DFT results

amorphous Al2O3, reaction Al-O + H2 → Al-H + H-O of one molecule with one Al-O bond, at one 1.83 Å bond picked as typical, with the attacked Al bonded to 5 O, and the leaving O to 3 Al at angles of 98° and 107° to the bond
functional: transition-state theory on r2SCAN+rVV10
remark: not checked against measurements; a learned potential made the glass; includes the molecule's move from another atom, where it may react more easily; no tunnelling or back reaction
log10 of the prefactor in s⁻¹ (including the zero-point term, 25 °C): 13.3
log10 of the prefactor in s⁻¹ (including the zero-point term, 400 °C): 13.2
log10 of the prefactor in s⁻¹ (including the zero-point term, 900 °C): 13.2

a-SiO2 with a surface OH coverage of 4.1 per nm², full inhibitor layer of hexafluoroacetylacetone (enol) (bound by Hhfac + OH* → C5HO2F6* + H2O), A = 1.45 nm², θ = 2.8 molecules nm⁻²
functional: r2SCAN+rVV10
remark: one patch of a glass that a learned potential made; the full layer is unfavourable at 200 °C and 100 Pa; the slab has a lower form; this layer may not form
mean length of the O-Si bonds to the surface: 1.66 Å
mean Bader charge of a molecule's largest adsorbed fragment: -0.86 e
change in the cell's dipole moment from the uninhibited surface (positive if its positive end points outward): 0.16 e Å

amorphous In-Ga oxide (In:Ga = 3:1), In atom (bonded to 6 O; 3.41 Å from the defect) at interstitial H (charge +1; as a hydroxyl; nearest metals Ga at 2.3 Å, In at 2.6 Å, In at 2.8 Å, In at 3.0 Å and In at 3.0 Å)
functional: LAK on r2SCAN geometries
remark: such values missed their lab check, which had only other elements; a learned potential made the glass
quadrupole coupling C_Q of ¹¹⁵In: 281 MHz

Cu (Fm-3m), molybdenum diffusion via vacancies, replacing copper, with a copper-site vacancy as its partner
functional: r2SCAN
remark: not checked against measurements
migration barrier (in all three dimensions): 0.85 eV
top of the highest hop in which the guest moves (above the lowest guest-vacancy pair): 0.85 eV
solute-vacancy binding energy (positive if they attract): 0.05 eV

free pair of neutral strontium and rhenium atoms, lowest state found, classical two-body scattering using the repulsive portion of V(R), COM collision energy
functional: scalar-relativistic LDA
remark: not checked against measurements
momentum-transfer cross section (at 100 eV): 4.91 Å²
momentum-transfer cross section (at 300 eV): 3.23 Å²
momentum-transfer cross section (at 1000 eV): 1.86 Å²
momentum-transfer cross section (at 3000 eV): 1.03 Å²

zincblende Al0.75Sc0.25N with 2.08% Gd cation substitution, 0 GPa, Al35Sc12GdN48 quasirandom supercell, single configuration
functional: PBEsol
remark: not checked against measurements
energy relative to the wurtzite phase: 100.8 meV per formula unit

the reaction HiPr-amd* → iPr-amd* + H* on Si-terminated CoSi2(111), HiPr-amd: N,N'-diisopropylacetamidine, iPr-amd: N,N'-diisopropylacetamidinate
functional: rev-vdW-DF2
remark: not checked against measurements
reaction energy (each species adsorbed separately): -0.23 eV

reaction MoCp(CO)2(NO)* → MoCp(CO)(NO)* + CO* on Mo(110) precovered with 11.4 O per nm², in-plane cell area 1.75 nm²
functional: harmonic transition-state theory on RPBE//rev-vdW-DF2
remark: the layer rearranges into a higher form than its reference, and a lower one may exist; the layer has a lower arrangement that the search missed; the barrier may be too high, as the path starts above the reactants' lowest state
log10 of the forward rate constant in s⁻¹ (200 °C): -1.5
log10 of the forward rate constant in s⁻¹ (300 °C): 0.8
log10 of the forward rate constant in s⁻¹ (400 °C): 2.5
log10 of the backward rate constant in s⁻¹ (300 °C, per site at unit coverages): -5.5

bare W(110) versus amorphous Si3N4 with surface densities of 4.3 nm⁻² NH2 and 4.3 nm⁻² NH, initial uptake of HfCl4 after the inhibitor CF3COOH (100 Pa; a full layer wherever it stays), precursor pressure of 10 Pa
functional: transition-state theory on r2SCAN+rVV10 (no better than guessing on published processes)
remark: this method missed its lab check on sticking probabilities; first steps on ideal surfaces, not a film's selectivity; one patch of a glass that a learned potential made; the slab has a lower form; this approach missed its lab check on selectivity; uptake on Si3N4 is rough; uptake on W(110) is rough
log10 of the uptake rate on W(110) over that on Si3N4 (150 °C): 8.9
log10 of the uptake rate on W(110) over that on Si3N4 (250 °C): 7.3

oxidation of the Si-Si bond in the silicon cluster model Si(SiH3)F2-SiH3 by H2O2 in aqueous solution, 1 M etchant, +3 explicit H2O, multi-step oxidation
functional: ωB97M-V/SMD//B3LYP-D4
remark: this method missed its lab check
gas-phase electronic part of the Gibbs energy barrier at 25 °C: -27.8 kJ/mol
continuum solvation part of the Gibbs energy barrier at 25 °C: 32.8 kJ/mol
zero-point part of the Gibbs energy barrier at 25 °C: 2.6 kJ/mol
thermal enthalpy part of the Gibbs energy barrier at 25 °C: -2.6 kJ/mol
entropic (-TΔS) part of the Gibbs energy barrier at 25 °C: 59.1 kJ/mol

clean (001) surface of monoclinic HfO2, ordered monolayer of the thiol C4H10S (R-SH → RS* + H*, R = butyl, H* on a surface anion), 2-molecule cell, 2.53 molecules/nm²
functional: rev-vdW-DF2
remark: this kind of calculation missed its lab check; such tilts were far too large
mean tilt of the tails from the surface normal: 52.5 degrees

gas-phase dissociative ionization e⁻ + GeH3(OSiMe3) → GeH3⁺ + OSiMe3 + 2 e⁻
functional: PBE0-D3(BJ)//ωB97X-D3(BJ)
remark: not checked against measurements
thermochemical threshold energy at 0 K: 12.26 eV

disordered RuO2 layer on Ru(0001), with 3.8 OH per nm² (a model of ruthenium's native oxide), reaction HfCl4 → HfCl3* + Cl* at a full inhibitor layer of aniline (bound by aniline + OH* → C6H6N* + H2O; 3.8 per nm²), less one molecule per cell,, 1.57 nm² cell, gas at 10 Pa
functional: transition-state theory on rev-vdW-DF2//r2SCAN+rVV10
remark: not checked against measurements; an upper limit; its electronic state is in doubt; one patch of a glass that a learned potential made; with estimated vibrations
log10 of the reaction probability per collision (250 °C): 0.0

Si(100)-(2×1), with one OH and one H on each dimer, and every OH on the same side of the row, band of the umbrella of CH3 bonded to Si (3 modes per cell) at the reacting site after the step O-H* + SiMe3(NMe2) → O-SiMe3* + HNMe2, 1.2 nm² cell
functional: PBEsol
remark: not checked against measurements; the product may have lower forms
infrared intensity (per cell, field normal to the surface): 21 km/mol

Zn/Si co-substituted wurtzite GaN with cation-site fractions of 16.7% Zn and 16.7% Si, (0001) film, +2% epitaxial strain, one Ga32Zn8Si8N48 SQS supercell, single-domain state
functional: LDA
remark: not checked against measurements
piezoelectric constant e33: 1.05 C/m²
piezoelectric constant e31: -0.24 C/m²
piezoelectric constant e15: -0.21 C/m²
piezoelectric constant e31,f of a clamped film: -0.52 C/m²

gas-phase silylation TS for PtCl2(CO)2 + Si2H6 → Pt(SiH3)Cl(CO)2 + SiH3Cl, singlet PES, step 2/2
functional: ωB97X-D3(BJ)
magnitude of the imaginary frequency: 218 cm-1
Pt-Si distance (additional bond between the two reactants): 2.58 Å
Pt-Si Mayer bond order (additional bond between the two reactants): 0.47
total Hirshfeld charge on the first reactant's atoms: 0.05 e